1. tetragonal La₂AgSn (P4/mmm, #123), 119Sn Mössbauer resonance: r²SCAN Sn IS vs. CaSnO₃ or SnO₂ 1.98 mm/s, Mössbauer quadrupole splitting of tin 0.19 mm/s, tin electric field gradient (V_zz) -2.31 ×10²¹ V/m², electric field gradient asymmetry η at the tin nucleus 0.00
2. hexagonal CaNi₂Zn₉ (P6/mmm, #191): r²SCAN average volume of calcium atoms by Bader partitioning 13.8 Å3, average volume of nickel atoms by Bader partitioning 13.3 Å3, average volume of zinc atoms by Bader partitioning 15.6 Å3
3. hexagonal Ac₃AuSiS₇ (P6₃, #173): r²SCAN+rVV10 actinium electric field gradient (V_zz) 17.2 ×10²¹ V/m², electric field gradient asymmetry η at the actinium nucleus 0.98, silicon electric field gradient (V_zz) -0.80 ×10²¹ V/m², electric field gradient asymmetry η at the silicon nucleus 0.00
4. monoclinic BaTcO₄Br (C2/m, #12): r²SCAN+rVV10 electron DOS mass m_de 14 m_e, electron effective density of states (Nc) at 300 K 1.3e+21 per cm³, energy difference between the first and second conduction bands 0.00 eV, hole effective mass 2.2 m_e, m_dh* 9.0 m_e, effective valence band density of states (300 K) 6.7e+20 per cm³
5. orthorhombic NbVAs (Pnma, #62): r²SCAN interband contribution to ε_2 at 3 eV 18, interband contribution to ε_2 at 5 eV 8.8
6. triclinic PdAuF₅ (P-1, #2): r²SCAN B_0 37 GPa
7. cubic Sr₃Ag₄Al₄ (I-43m, #217): r²SCAN mean Bader effective charge Q_B of Sr 1.36 e, mean Bader effective charge Q_B of Ag -1.76 e, mean Bader effective charge Q_B of Al 0.74 e
8. monoclinic Li₃Cu₂FeO₆ (C2/m, #12): r²SCAN+U theoretical minimum direct band gap 1.00 eV
9. Y2Ni2Ga (C2/c): r²SCAN Y 4d partial density of states at the Fermi level per eV per Y atom 0.76, Ni 3d partial density of states at the Fermi level per eV per Ni atom 0.49, Ga 4s partial density of states at the Fermi level per eV per Ga atom 0.030, Ga 4p partial density of states at the Fermi level per eV per Ga atom 0.64
10. orthorhombic MgNiSnO₄ (Imma, #74): HSE theoretical minimum direct band gap 3.16 eV, theoretical band gap with SOC 3.16 eV
11. triclinic RbGeTaS₅ (P-1, #2): r²SCAN+rVV10 band gap pressure coefficient -121 meV/GPa, theoretical volumetric deformation potential of the energy gap 2.42 eV, theoretical dE_g^dir/d ln V 2.40 eV, B 20.0 GPa
12. orthorhombic NdTe₂Se (Cmcm, #63): r²SCAN+rVV10 B_0 49 GPa
13. monoclinic GaSnIrS₂ (Cm, #8): r²SCAN atomic volume 19.9 Å³ per atom
14. rhombohedral Bi₄Co₆O₁₉ (R3, #146): r²SCAN+U crystal density 7.92 g/cm3
15. monoclinic Sn₄Bi (P2₁/c, #14): r²SCAN+rVV10 interband contribution to ε_2 at 0.5 eV 244, interband contribution to ε_2 at 0.75 eV 144, interband contribution to ε_2 at 1 eV 83, interband contribution to ε_2 at 1.25 eV 50, interband contribution to ε_2 at 1.5 eV 33, interband contribution to ε_2 at 2 eV 19
16. C5H6ClCrNO3 (Cc): r²SCAN+rVV10 electron effective mass along the b axis 22 m_e, m_e* (8° from [100]) 29 m_e
17. tetragonal Fr₂NaI (P4/mmm, #123): r²SCAN+rVV10 electronic DOS at the Fermi energy 0.33 per eV per atom
18. trigonal Zr₂Cu₄GaAl (P-3m1, #164): r²SCAN absorptive part ε_2 of the interband dielectric function averaged from 800 to 2500 nm 18
19. rhombohedral CsTl₂LaCl₆ (R3, #146): r²SCAN+rVV10 enthalpy of formation -2.04 eV/atom
20. MnF3·3H2O (P21/c): r²SCAN+U+rVV10 mean-field ordering temperature 14 K, Weiss constant θ 14 K, total magnon bandwidth W_mag 3.6 meV, spin-wave stiffness constant D 1.6 meV Å², exchange stiffness 0.02 pJ/m
21. monoclinic TlRhF₆ (C2/m, #12): r²SCAN+rVV10 average electron effective mass 1.10 m_e
22. monoclinic Cs₂Na₂P₂Se₆ (C2/m, #12): r²SCAN + SOC spin splitting of the valence band 0.00 meV, VB spin-splitting coefficient α 0.00 eV Å, SOC-induced conduction-band spin splitting 0.00 meV, coefficient α of the linear-in-k spin splitting in the conduction band 0.00 eV Å
23. monoclinic ammonium carbamodithioate (NH₄CH₂NS₂) (Cc, #9): r²SCAN+rVV10 shifted to the HSE06 gap refractive index (589 nm, 19° from c) 1.88, n_b(589 nm) 1.90, refractive index n at 21° from [100] (λ = 589 nm) 2.04
24. tetragonal Pd₂CuAg (P4/mmm, #123): r²SCAN average volume of palladium atoms by Bader partitioning 16.0 Å3, average volume of copper atoms by Bader partitioning 10.9 Å3, average volume of silver atoms by Bader partitioning 15.6 Å3